DFT results

- dissociation of RuFCl2 into RuCl2 and F in the gas phase: PBE0-D3(BJ)//ωB97X-D3(BJ) (remark: not checked against measurements) bond dissociation energy (BDE) at 0 K 3.27 eV
- a-GaZnO (Ga:Zn = 1:2), O atom (of a hydroxyl; neighbours Ga at 1.87 Å (which has 3 O), Zn at 2.03 Å (4 O), Zn at 2.15 Å (4 O); H at 1.020 Å; 1.02 Å from the defect) at an O vacancy holding two H (charge +2; as one H on metal and a hydroxyl; the missing O was bonded to 2 Ga and 1 Zn; nearest metals Ga at 1.8 Å, Ga at 1.9 Å, Zn at 2.3 Å, Zn at 2.7 Å and Zn at 3.6 Å): LAK ΔSCF on r2SCAN geometries (remark: a learned potential made the glass; without the cell's charged background, about 0.2 eV higher per unit of positive charge) XPS chemical shift ΔEb of the O 1s level relative to its mean in the defect-free film 2.27 eV
- gas-phase dissociative ionization e⁻ + PMe2(NHMe) → PMe2⁺ + NHMe + 2 e⁻: ωB97M-V//ωB97X-D3(BJ) (remark: not checked against measurements) thermochemical threshold at 0 K 11.01 eV
- rutile GeO2 (P4_2/mnm), substitutional Ru on the Ge site (RuGe), minimum-energy configuration at every charge state: DD-r2SCAN (remark: the supercell may bias an open shell's anisotropy; not checked against measurements) change in formation energy per unit tensile biaxial strain in the (001) plane for charge state +1 with the Fermi level at the valence band maximum -74 meV/%, slope of defect formation energy vs. tensile strain, uniaxial stress along [100], charge +1, Fermi level at the valence band edge -19 meV/%
- FeSi-type ReSi, r2SCAN-relaxed structure: PBEsol + Boltzmann transport with a constant relaxation time (remark: the same calculation in r2SCAN missed its lab check on Hall coefficients for a constant mean free path; the mean Hall coefficient's sign depends on the scattering that is assumed) ordinary Hall coefficient for ωcτ ≪ 1 at 295 K (RH < 0 for electrons) -0.419 ×10⁻¹⁰ m³/C
- organosilicate glass (SiCOH) with two methyl groups to three Si (modelled as Si27C18O45H54), one Xe atom, at one cell's lowest site, centred 2.63 Å from the nearest atom of the undisturbed glass, closest contact Xe to H 2.97 Å, at rest: r2SCAN+rVV10 (remark: the glass is a bond-switching model) net Bader charge of the xenon atom 0.03 e, maximum host-atom displacement 0.57 angstrom, glass deformation energy E_def 0.10 eV
- gaseous Ta4Cl16F4 in the saturated vapor over solid Ta4Cl16F4, I-4 molecular crystal with 1 formula unit in the primitive unit cell: r2SCAN-D4//rev-vdW-DF2 (remark: the same calculation in rev-vdW-DF2 missed its lab check on differences between like compounds; melting and decomposition are ignored) molar fraction at a saturation vapour pressure of 1 Torr 0.063
- protonolysis reaction NbCl5 + (CH3)2NNH2 → Nb(CH3N(CH3)NH)Cl4 + HCl in the gas phase: transition-state theory with Eckart tunneling on ωB97M-V//ωB97X-D3(BJ) (remark: this method missed its lab check on rates; overstated, as the saddle lies below the reactants) log10 of the reaction efficiency k/k_coll at 100 °C in the high-pressure limit -4.0, log10 of the reaction efficiency k/k_coll at 200 °C in the high-pressure limit -4.4, log10 of the reaction efficiency k/k_coll at 300 °C in the high-pressure limit -4.7, log10 of the reaction efficiency k/k_coll at 400 °C in the high-pressure limit -4.8
- reaction Ru(Me-amd)2(CO)2* + H* → Ru(Me-amd)(CO)2* + HMe-amd* on Al-terminated RuAl(100), HMe-amd: N,N'-dimethylacetamidine, Me-amd: N,N'-dimethylacetamidinate: RPBE//rev-vdW-DF2 (remark: this method puts whole depositions too far uphill) ΔrE for separately adsorbed species -2.48 eV
- amorphous In-Ga-Zn oxide (In:Ga:Zn = 3:2:1), O atom (of a hydroxyl; neighbours In at 2.09 Å (which has 5 O), In at 2.19 Å (6 O); H at 0.985 Å; 0.98 Å from the defect) at interstitial H (charge +1; as a hydroxyl; nearest metals In at 2.5 Å, In at 2.7 Å, In at 2.7 Å, In at 2.9 Å and Ga at 2.9 Å): r²SCAN (remark: not checked against measurements; a learned potential made the glass; without the cell's charged background, about 0.2 eV higher per unit of positive charge; with the core hole its sign may differ) initial-state ΔBE(O 1s) vs. the O mean in the defect-free film 0.63 eV, initial-state oxygen 1s core-electron binding energy minus that of the same atom without the defect 1.22 eV
- Be/O co-substituted wurtzite GaN (4.17% of cation sites Be, 4.17% of anion sites O), zero pressure, single Ga46Be2N46O2 SQS realization, uniform (no nucleation or domain walls) switching through the layered hexagonal structure: r2SCAN+rVV10 (remark: this method missed its lab check; real films switch at far lower fields) ideal coercive field from the steepest point of the switching energy profile, forward 37.3 MV/cm, intrinsic coercive field for backward switching, from the steepest slope of the energy path 37.5 MV/cm
- Al5W (P6322), interstitial Al, Al-Al dumbbell on Al's site, lowest such form found: PBEsol + dilute-defect thermodynamics (remark: not checked against measurements) apparent defect formation energy at 300 °C, stoichiometric composition 4.50 eV, apparent defect formation energy at 300 °C, 0.2 at.% excess Al 4.25 eV, apparent defect formation energy at 300 °C, 0.2 at.% excess W 4.75 eV
- isolated neutral B–Zr diatomic system, lowest electronic state found, relative to the separated-atom limit: scalar-relativistic MP2 (remark: not checked against measurements) two-body interaction energy at 0.9 Å separation 59.27 eV, two-body interaction energy at 1 Å separation 35.44 eV, two-body interaction energy at 1.1 Å separation 21.15 eV, two-body interaction energy at 1.2 Å separation 11.85 eV, two-body interaction energy at 1.3 Å separation 6.152 eV, two-body interaction energy at 1.4 Å separation 2.531 eV
- gaseous CF3CN, name: trifluoroacetonitrile: ωB97M-V//ωB97X-D3(BJ) vertical ionization potential 14.03 eV, adiabatic ionisation potential (AIP) 13.55 eV, AEA 0.09 eV
- Σ3 (112)[1-10] symmetric tilt grain boundary of CsCl-structured NiAl with substitutional Ni on Al sites, 1.24 solute atoms/nm²: r²SCAN nearest-neighbor Ni-Al distance (shortest) 2.37 angstrom, minimum Ni-Ni distance 2.47 angstrom, increase in normal expansion over the pure, solute-free grain boundary -0.03 angstrom
- a-SiO2 slab with 4.1 surface OH per nm², reaction Mo(CO)6 → Mo(CO)5* + CO at a full inhibitor layer of (dimethylamino)trimethylsilane (bound by SiMe3(NMe2) + H* → SiC3H9* + C2H7N; 2.8 per nm²), less one molecule per cell,, lateral cell area 1.45 nm², under 10 Pa of gas: transition-state theory on HSE06-D3(BJ)//r2SCAN+rVV10 (remark: not checked against measurements; one patch of a glass that a learned potential made; the slab has a lower form; with estimated vibrations) log10 of the site-normalized net reaction rate in s⁻¹ at 150 °C, with competing channels neglected -9.4, log10 of the site-normalized net reaction rate in s⁻¹ at 250 °C, with competing channels neglected -7.6, log10 of the site-normalized net reaction rate in s⁻¹ at 350 °C, with competing channels neglected -6.3